Computed values

Formula & Case & Method & Remark & Widest angle at iron between Fe–C and Fe–P bonds [deg] \\
\hline
gaseous Fe(CO)3(PH3)⁺ & doublet, cation of: tricarbonyl(phosphine)iron & ωB97X-D3(BJ) & a ground state's spin is unsure & 179 \\